Simulation summary

## the reaction cyclo[C(C(CH3)2)CHCHC(CH3)CHCH]* → cyclo[C(C(CH2)(CH3))CHCHC(CH3)CHCH]* + H* on Ru(0001)
harmonic transition-state theory on optB88-vdW//rev-vdW-DF2 results
remark: the same calculation in rev-vdW-DF2 missed its lab check on barriers
log10 of the forward rate constant in s⁻¹ at 200 °C: 6.5
log10 of the forward rate constant in s⁻¹ at 300 °C: 7.6
log10 of the forward rate constant in s⁻¹ at 400 °C: 8.4
common logarithm of the rate constant of the back reaction in s⁻¹ per site, at 300 °C and unit coverages: 3.7